First-principles data

When Mg2Hg2Te3Se (space group C2) is calculated with r2SCAN+rVV10, the volume is 32.2 Å³ per atom. When orthorhombic Gd(OH)S (space group Pnma, #62) is calculated with HSE06 hybrid DFT, the calculated E_gap is 3.40 eV. We ran the study of a defect (r2SCAN+rVV10, against HSE06's band edges, with one trapped carrier's self-interaction removed) on an As dopant on a Se site (As_Se) in triclinic Sb8Se9S3 (space group P-1, #2) and found that its defect formation energy E_f (EF at midgap, most favorable chemical potentials) is 0.60 eV. When tetragonal Hf3Tc2Pd intermetallic (space group P4/mmm, #123) is calculated with r2SCAN meta-GGA, the ρ is 13.25 g/cm³, the E_hull (compound itself excluded from the hull) is -23 meV per atom, the energy of cohesion is 6.62 eV/atom and the density of states at the Fermi level is 0.26 per eV per atom.